Computed values

formula  case  method  remark  shortest Cu-Cu bond length at the adsorbate/surface interface [Å]  shortest adsorbate-to-substrate O–Cu bond distance [Å]  shortest adsorbate-to-substrate C–Cu bond distance [Å]  longest C–C bond in the adsorbed species [Å]  d_max(C-O) within the adsorbate [Å]  adsorbate Cu–P bond length [Å]
Cu(P(CH3)3)(acac) adsorbed on Al-terminated θ-CuAl2(001) precovered with 21.9 Cu per nm²  1.83 nm² cell, acac: acetylacetonate  rev-vdW-DF2  the surface itself rearranges; a bond is so stretched that an adsorbate may be little more than its pieces; the layer rearranges into a lower form than its reference; an adsorbed state may be short-lived; it may split as it lands; the layer is metastable  2.41  2.05  2.17  1.51  1.28  2.24